decomposition of surface-bound PF2O to surface-bound PF2 and oxygen adatom on Ru(0001) by harmonic transition-state theory on rev-vdW-DF2 (remark: this method missed its lab check on barriers) => log10 of the forward rate constant in s⁻¹ (200 °C) 1.3, log10 of the forward rate constant in s⁻¹ (300 °C) 3.4, log10 of the forward rate constant in s⁻¹ (400 °C) 4.8, log10 of the backward rate constant in s⁻¹ (300 °C, per site at unit coverages) 0.5
interstitial H in a stack of amorphous ZrO2 between TiN(001) electrodes with 5.2 more O per nm², 2.0 Å from the electrode's outer plane at interface 1, 8.6×10¹³ per cm² by DFT-PBEsol (remark: one site in one model) => number of Bader electrons that the electrode gains from the defect 0.32, Bader charge of the H atom 0.59 e
adsorbed MoO(HCl)(NH)Cl on β-phase Mo2N(001) with a mixed Mo–N termination by rev-vdW-DF2 (remark: some starts fell apart, so it may be short-lived) => Mo-N bond length within the adsorbate 1.86 Å, N-H bond length within the adsorbate 1.03 Å, Mo-O bond length within the adsorbate 1.84 Å
silanol-terminated SiO2(101) in the α-cristobalite structure, αOH = 4.9 OH/nm² (single silanols only), reaction O-H* + SiH(NMe2)3 → O-Si(NMe2)3* + H2 (first ligand exchange), 1.63 nm² supercell by HSE06-D3(BJ)//r2SCAN+rVV10 (remark: r2SCAN+rVV10 missed its lab check on barriers) => activation barrier (from the adsorbed state) 1.90 eV, transition-state energy (relative to the separated reactants) 0.89 eV, reverse barrier (from the adsorbed products) 2.78 eV, overall barrier (largest rise from any state to a later one, desorption included) 1.90 eV
the Σ57 (871)[-111] symmetric tilt grain boundary in fcc Ir by DFT-PBEsol (remark: not checked against measurements) => work of separation 5.04 J/m²
zb-AlN:Mg,Ti with Mg on 12.5% and Ti on 12.5% of cation sites, 0 GPa, Al36Mg6Ti6N48 quasirandom supercell, single configuration by r2SCAN+rVV10 => volume per cation site 21.76 Å³
*AlH(CH3)Cl → *AlH(CH3) + *Cl on the Al/Co-terminated CoAl(110) facet by r2SCAN+rVV10//rev-vdW-DF2 (remark: the same calculation in rev-vdW-DF2 missed its lab check; the slab's lower magnetic state isn't used; the top lies below the separated reactants or products) => activation barrier from the adsorbed reactant -0.01 eV, energy of the transition state relative to the gas-phase reactant -3.05 eV
amorphous Si52N56H16 (a model of Si-rich SiN:H at 13 at.% H concentration), reaction Si-H + HF → Si-F + H2 of one molecule with one Si-H bond, one typical 1.47 Å Si–H bond, bonded neighbours: 1 H and 3 N for the target Si, 1 Si for the outgoing H by r2SCAN+rVV10 (remark: this method missed its lab check on reaction energies; the glass is a bond-switching model) => reaction energy (from the free gas and the empty glass, with the by-product removed to the gas, negative if favourable) -1.41 eV
amorphous In-Ga-O with In:Ga = 2:1, In atom (neighbours O at 2.10, 2.11, 2.11, 2.14 and 2.21 Å; nearest metal Ga at 3.06 Å; 2.36 Å from the defect) at an O vacancy (charge +1; the missing O was bonded to 4 In; nearest metals In at 2.1 Å, In at 2.2 Å, In at 2.4 Å, In at 2.5 Å and Ga at 3.4 Å) by HSE06 on r2SCAN geometries (remark: a learned potential made the glass; it may ionize in a larger cell; this form is never the stable one in HSE06) => net s spin on the atom (in its PAW sphere) 0.016 electrons, net p spin on the atom (in its PAW sphere) 0.005 electrons, net d spin on the atom (in its PAW sphere) 0.004 electrons
underdense amorphous InGaZnO4 of density 5.24 g/cm³, Zn atom (bonded to 4 O at 1.86 to 2.37 Å), defect-free, melt-quenched sample 6 by HSE06 on r2SCAN geometries (remark: such values missed their lab check; a learned potential made the glass) => quadrupole coupling C_Q of ⁶⁷Zn 37.6 MHz
reactant complex of the gas-phase ligand exchange Ru(CH3)Cp(CO)2 + AlH3 → RuHCp(CO)2 + AlH2(CH3), in the singlet electronic state by r2SCAN-D4//ωB97X-D3(BJ) (remark: not checked against measurements) => enthalpy at 298 K relative to the separated reactants -24.9 kJ/mol
B19 WIr in Pmma, r2SCAN structure, axes b < a < c by HSE06 + Boltzmann transport with a constant mean free path (remark: the same calculation in r2SCAN missed its lab check) => apparent carrier density from the size of the mean Hall coefficient at 295 K 4.24 ×10²² cm⁻³, Hall mobility at 295 K per nm of mean free path 1.89 cm²/(V s)